Simulation summary

transition-state theory on r²SCAN+rVV10 predicts that bis(ethylbenzene)molybdenum adsorbed on a full inhibitor layer of trimethoxy(propyl)silane (bound by Si(nPr)(OMe)3 → SiC5H13O2* + CH2O* + ½ H2; 2.0 per nm²), less one molecule per cell, on pristine Mo(110) (simulation cell cross-section 1.54 nm²) (remark: not checked against measurements; with estimated vibrations) has a Arrhenius activation energy of molecular desorption (250 °C) of 1.56 eV, a log10 of the prefactor of molecular desorption in s⁻¹ (250 °C) of 19.1, a log10 of the rate constant of molecular desorption in s⁻¹ (150 °C) of 0.4, a log10 of the rate constant of molecular desorption in s⁻¹ (250 °C) of 4.0 and a log10 of the rate constant of molecular desorption in s⁻¹ (350 °C) of 6.4.

transition-state theory on r²SCAN+rVV10 predicts that methoxo(methyl)bis(methylcyclopentadienyl)hafnium adsorbed on amorphous Si₃N₄ with surface densities of 4.3 NH₂ and 4.3 NH per nm² (simulation cell cross-section 1.16 nm²) (remark: not checked against measurements; one patch of a glass that a learned potential made; the slab has a lower form) has a Arrhenius activation energy of molecular desorption (250 °C) of 0.93 eV, a log10 of the prefactor of molecular desorption in s⁻¹ (250 °C) of 19.7, a log10 of the rate constant of molecular desorption in s⁻¹ (150 °C) of 8.5, a log10 of the rate constant of molecular desorption in s⁻¹ (250 °C) of 10.7, a log10 of the rate constant of molecular desorption in s⁻¹ (350 °C) of 12.1 and a log10 of the rate constant of molecular desorption in s⁻¹ (450 °C) of 13.1.

transition-state theory on r²SCAN+rVV10 predicts that dicarbonyl(methylcyclopentadienyl)(nitrosyl)molybdenum adsorbed on a full inhibitor layer of acetic acid (bound by AcOH + OH* → C2H3O2* + H2O; 5.4 per nm²), less one molecule per cell, on amorphous Al₂O₃ surface with an OH density of 7.2 nm⁻² (simulation cell cross-section 1.11 nm²) (remark: not checked against measurements; one patch of a glass that a learned potential made; the reference layer relaxed to a lower form; the slab has a lower form; with estimated vibrations) has a Arrhenius activation energy of molecular desorption (250 °C) of 0.78 eV, a log10 of the prefactor of molecular desorption in s⁻¹ (250 °C) of 17.9, a log10 of the rate constant of molecular desorption in s⁻¹ (150 °C) of 8.6, a log10 of the rate constant of molecular desorption in s⁻¹ (250 °C) of 10.4 and a log10 of the rate constant of molecular desorption in s⁻¹ (350 °C) of 11.6.

transition-state theory on optB88-vdW//r²SCAN+rVV10 predicts that HfCl4 adsorbed on H-terminated Ru(0001) with one H atom in every fcc hollow (simulation cell cross-section 1.01 nm²) (remark: not checked against measurements; another reaction may be faster) has a Arrhenius activation energy of molecular desorption (250 °C) of 0.43 eV, a log10 of the rate constant of molecular desorption in s⁻¹ (150 °C) of 10.9, a log10 of the rate constant of molecular desorption in s⁻¹ (250 °C) of 11.9, a log10 of the rate constant of molecular desorption in s⁻¹ (350 °C) of 12.6 and a log10 of the rate constant of molecular desorption in s⁻¹ (450 °C) of 13.0.

transition-state theory on r²SCAN+rVV10 predicts that diethyl sulfide adsorbed on methylated a-SiO₂ (SiOCH model) with 2.8 Si-CH₃ and 1.4 OH per nm² (simulation cell cross-section 1.45 nm²) (remark: not checked against measurements; one patch of a glass that a learned potential made; the slab may have a lower form) has a Arrhenius activation energy of molecular desorption (250 °C) of 0.62 eV, a log10 of the prefactor of molecular desorption in s⁻¹ (250 °C) of 16.5, a log10 of the rate constant of molecular desorption in s⁻¹ (150 °C) of 9.1, a log10 of the rate constant of molecular desorption in s⁻¹ (250 °C) of 10.5, a log10 of the rate constant of molecular desorption in s⁻¹ (350 °C) of 11.5 and a log10 of the rate constant of molecular desorption in s⁻¹ (450 °C) of 12.1.

transition-state theory on rev-vdW-DF2//r²SCAN+rVV10 predicts that bis(ethylcyclopentadienyl)ruthenium adsorbed on a full inhibitor layer of butylphosphonic acid (bound by BuPO3H2 + H* → PC4H10O3* + H2; 5.1 per nm²), less one molecule per cell, on Si(100)-(2×1) with H-Si-Si-H surface dimers (one H per dimer atom) (simulation cell cross-section 1.18 nm²) (remark: not checked against measurements; with estimated vibrations) has a Arrhenius activation energy of molecular desorption (250 °C) of 0.56 eV, a log10 of the rate constant of molecular desorption in s⁻¹ (150 °C) of 11.6 and a log10 of the rate constant of molecular desorption in s⁻¹ (250 °C) of 12.9.

transition-state theory on HSE06-D3(BJ)//r²SCAN+rVV10 predicts that HfI4 adsorbed on a full inhibitor layer of ethanol (bound by EtOH + OH* → C2H5O* + H2O; 5.9 per nm²), less one molecule per cell, on amorphous HfO2 with 6.7 OH per nm² (1.19 nm² cell) (remark: not checked against measurements; one patch of a glass that a learned potential made; with estimated vibrations) has a Arrhenius activation energy of molecular desorption (250 °C) of 1.06 eV, a log10 of the rate constant of molecular desorption in s⁻¹ (150 °C) of 5.1, a log10 of the rate constant of molecular desorption in s⁻¹ (250 °C) of 7.6 and a log10 of the rate constant of molecular desorption in s⁻¹ (350 °C) of 9.2.

transition-state theory on r²SCAN+rVV10 gives dichlorobis(cyclopentadienyl)hafnium adsorbed on a full inhibitor layer of aniline (bound by aniline → C6H6N* + ½ H2; 2.0 per nm²) on pristine W(110) (simulation cell cross-section 1.48 nm²) (remark: not checked against measurements; with estimated vibrations) a Arrhenius activation energy of molecular desorption (250 °C) of 1.08 eV, a log10 of the prefactor of molecular desorption in s⁻¹ (250 °C) of 18.8, a log10 of the rate constant of molecular desorption in s⁻¹ (150 °C) of 5.9, a log10 of the rate constant of molecular desorption in s⁻¹ (250 °C) of 8.4 and a log10 of the rate constant of molecular desorption in s⁻¹ (350 °C) of 10.0.

transition-state theory on ωB97M-V//r²SCAN+rVV10 predicts that MoO2Cl2 adsorbed on a full inhibitor layer of trimethoxy(propyl)silane (bound by Si(nPr)(OMe)3 + H* → SiC5H13O2* + CH4O; 2.3 per nm²), less one molecule per cell, on hydroxylated m-ZrO₂(1̄11) with 4.5 × 10¹⁴ bridging OH/cm² (simulation cell cross-section 1.33 nm²) (remark: not checked against measurements; with estimated vibrations) has a Arrhenius activation energy of molecular desorption (400 °C) of 2.58 eV, a log10 of the rate constant of molecular desorption in s⁻¹ (250 °C) of -6.2, a log10 of the rate constant of molecular desorption in s⁻¹ (400 °C) of -0.7 and a log10 of the rate constant of molecular desorption in s⁻¹ (550 °C) of 2.8.

transition-state theory on optB88-vdW//r²SCAN+rVV10 predicts that H2O adsorbed on a full inhibitor layer of ethanol (bound by EtOH → C2H5O* + ½ H2; 6.7 per nm²) on bare TiN(100) surface (simulation cell cross-section 1.78 nm²) (remark: r2SCAN+rVV10 missed its lab check on layers' densities and losses; the reference surface relaxed to a lower form) has a Arrhenius activation energy of molecular desorption (250 °C) of 0.84 eV, a log10 of the rate constant of molecular desorption in s⁻¹ (150 °C) of 7.1, a log10 of the rate constant of molecular desorption in s⁻¹ (250 °C) of 9.0, a log10 of the rate constant of molecular desorption in s⁻¹ (350 °C) of 10.3 and a log10 of the rate constant of molecular desorption in s⁻¹ (450 °C) of 11.2.

transition-state theory on rev-vdW-DF2//r²SCAN+rVV10 gives MoCl5 adsorbed on a full inhibitor layer of butanal (bound by butanal → C4H7O* + H*; 3.8 per nm²), less one molecule per cell, on bare C54-TiSi₂(001) slab (simulation cell cross-section 1.57 nm²) (remark: not checked against measurements; a better pose may have been missed; the slab has a lower form; with estimated vibrations) a Arrhenius activation energy of molecular desorption (400 °C) of 1.58 eV, a log10 of the rate constant of molecular desorption in s⁻¹ (250 °C) of 4.1, a log10 of the rate constant of molecular desorption in s⁻¹ (400 °C) of 7.5 and a log10 of the rate constant of molecular desorption in s⁻¹ (550 °C) of 9.7.